crystal & symmetry & case & theory & remark & result \\
\hline
amorphous Al$_{2}$O$_{3}$ with 7.2 OH groups/nm² & - & surface Al atom (bonded to 5 O, and to N of the adsorbate; 2.0 Å below the adsorbate-free surface's top heavy atom) beside intact adsorbed aniline, surface coverage 0.90 nm⁻² & r2SCAN ΔSCF on r2SCAN+rVV10 geometries & one small patch, and a learned potential made the glass; the surface is metastable, as it has a lower form; its calibration, in a metal, may not carry over & BE(Al 2p3/2) relative to E$_{vac}$ of the surface prior to adsorption (single-line experimental calibration) 79.76 eV \\
bixbyite In$_{2}$O$_{3}$ & Ia-3, No. 206 & N at an interstitial site, charge 0, spin 1/2, about C1 symmetry, nucleus: In with 5 O at 2.11 to 2.21 Å and 1 N at 2.40 Å, 2.4 Å from the atom with the most spin & DD-PBE0 on HSE06 geometries & the isotropic part lacks core polarization & A$_{iso}$(¹¹⁵In) 201 MHz; ¹¹⁵In anisotropic HF coupling A$_{aniso}$ (A∥ = A$_{iso}$ + 2A_aniso) 19.9 MHz \\
amorphous InZnO_x (In/Zn = 1/5) & - & Zn atom (bonded to 4 O; 2.84 Å from the defect) at interstitial H (charge -1; as H on metal; nearest metals Zn at 1.6 Å, Zn at 1.7 Å, Zn at 2.7 Å, Zn at 2.8 Å and In at 2.8 Å) & HSE06 on r2SCAN geometries & such values missed their lab check; a learned potential made the glass; usually not the lowest form at this charge & electric quadrupole interaction constant C_Q(⁶⁷Zn) -11.5 MHz \\
otherwise H-covered Si(001)-(2×1) with SB steps (rebonded) & - & reaction Si2H5* + H* → SiH2* + SiH4(g) (elimination from an adsorbed fragment; the group's SiH3 leaves with the other site's H) at two neighbouring rebonded atoms at a step's foot (Si-Si2H5 and Si-H), 4.73 nm² simulation cell & transition-state theory on HSE06-D3(BJ)//r2SCAN+rVV10 with a CCSD(T) cluster correction & not checked against measurements & log10(k/s⁻¹) at 400 °C -9.8; log10(k/s⁻¹) at 600 °C -4.9; log10(k/s⁻¹) at 800 °C -1.8; log10(k/s⁻¹) at 1000 °C 0.4 \\
splitting of a C6 chain into 2 CCC units (all species adsorbed) on the aluminum-terminated (110) face of Al$_{3}$Ti & - & chain-C6: a chain of bare carbon atoms & RPBE//rev-vdW-DF2 & not checked against measurements & surface reaction energy ΔE, each adsorbate in its own cell -2.01 eV \\
wurtzite AlN & P6$_{3}$mc, No. 186 & substitutional Bi impurity at the Al site, direction-averaged, at a neutral defect density of 1e20 cm^-3 & PBEsol (partly with r2SCAN force constants) + T-matrix and Boltzmann transport & the same calculation in r2SCAN missed its lab check & phonon thermal conductivity k$_{ph}$ at 300 K for a Casimir length of 20 nm 26.6 W m⁻¹ K⁻¹; phonon thermal conductivity k$_{ph}$ at 300 K for a Casimir length of 100 nm 51.4 W m⁻¹ K⁻¹; phonon thermal conductivity k$_{ph}$ at 300 K for a Casimir length of 1000 nm 71.2 W m⁻¹ K⁻¹ \\
TiN(100)-supported Pd_6 cluster (bare support) & - & before reaction with the surface & RPBE & the same calculation in r2SCAN+rVV10 missed its lab check; a larger cell may hold a lower, longer shape & energy of the heaped or upright form less the flat-lying form -0.27 eV \\
Ir & Fm-3m, No. 225 & shear displacement of 1/2[1-10] across the (111) slip plane & LDA on r2SCAN geometries & not checked against measurements & unstable stacking fault energy γ$_{usf}$ with relaxation only normal to the slip plane 1357 mJ/m² \\
TiSi$_{2}$ & Cmcm, No. 63 & 0.2 at.% Ti-rich & RPBE + dilute-defect thermodynamics & the same calculation in r2SCAN missed its lab check on diffusion in compounds & effective activation energy for diffusion via Si vacancies along the b axis at 300 °C (formation + migration) 1.66 eV; sum of effective formation and migration energies for Si interstitial diffusion along b at 300 °C 6.13 eV \\
methylated amorphous SiO$_{2}$ with 2.8 × 10¹⁴ Si-CH$_{3}$/cm² and 1.4 × 10¹⁴ OH/cm² (SiOCH model) & - & reaction [C4H7O2]* + Ru(EtCp)2 → EtCp* + [C4H7O2]Ru(EtCp) (Ru(EtCp)2 = bis(ethylcyclopentadienyl)ruthenium) at a full inhibitor layer of butanoic acid (bound by nPrCOOH + OH* → C4H7O2* + H2O; 0.7 per nm²), 1.45 nm² periodic slab model & rev-vdW-DF2//r2SCAN+rVV10 & not checked against measurements; one patch of a glass that a learned potential made; the slab may have a lower form & ΔE$_{r}$ for non-interacting reactants going to non-interacting products 2.80 eV \\
clean amorphous InGaZnO$_{4}$ & - & O atom (in C6H15O3Si; bonded to C and Si, and to Zn of the surface) of reacted Si(OEt)4 (split into C6H15O3Si (on O and Zn) and C2H5O (on Zn)), surface coverage 0.86 nm⁻² & r2SCAN on r2SCAN+rVV10 geometries & one small patch, and a learned potential made the glass; other products may be lower & ground-state Bader charge of O -1.38 e; Bader charge on core-ionised O, counting the hole's positive charge -0.81 e; number of electrons gained by the adsorbate on core-hole formation from Bader analysis, which overestimates the charge transfer 0.16 \\
the reaction Ni(CH2CHCH2)2* + H* → Ni(CH2CHCH2)* + CH3CHCH2* on Ni/Si-terminated NiSi(111) & - & - & harmonic transition-state theory on r2SCAN+rVV10//rev-vdW-DF2 & the same calculation in rev-vdW-DF2 missed its lab check on barriers; a much lower path may exist & common logarithm of the rate constant of the forward reaction in s⁻¹ per site, at 200 °C and unit coverages -5.1; common logarithm of the rate constant of the forward reaction in s⁻¹ per site, at 300 °C and unit coverages -1.9; common logarithm of the rate constant of the forward reaction in s⁻¹ per site, at 400 °C and unit coverages 0.4; base-10 logarithm of the per-site reverse rate constant in s⁻¹ at 300 °C and unit coverages -10.6 \\
gaseous MoSCl4 & - & name: tetrachlorosulfidomolybdenum & binary-encounter-Bethe (BEB) theory on Hartree-Fock orbitals with an ωB97M-V threshold & not checked against measurements; Hartree-Fock's electronic state may differ from DFT's & peak total electron-impact ionisation cross-section 19.4 Å²; electron impact energy at maximum σ$_{ion}$ 71 eV \\
wurtzite AlN with Ga on 12.5% of the cation sites and Gd on 12.5% of the cation sites & - & stress-free, one quasi-random Al36Ga6Gd6N48 cell & r2SCAN+rVV10 & - & ρ 4.580 g/cm^3; effective polar phonon frequency normal to the c axis 593 1/cm; effective polar phonon frequency (∥ c) 537 1/cm \\
IrCp(CO)2 adsorbed on Si-terminated IrSi(011) (axes b < a < c) & - & - & r2SCAN+rVV10//rev-vdW-DF2 & the same calculation in rev-vdW-DF2 missed its lab check & energy of adsorption (negative = exothermic) -2.74 eV; ΔE$_{f}$ [Ir(s), CH$_{4}$(g), H$_{2}$O(g), H$_{2}$(g) reference] 8.88 eV \\
CH$_{3}$C(O)$_{2}$CC(C)O adsorbate on Mo(110) & - & - & rev-vdW-DF2 & some starts fell apart, so it may be short-lived & net charge of the adsorbed species by Bader analysis -3.02 e; ΔΦ (after minus before adsorption) at one adsorbate per 1.12 nm² -0.08 eV; wavenumber of the stiffest harmonic adsorbate mode 3041 1/cm \\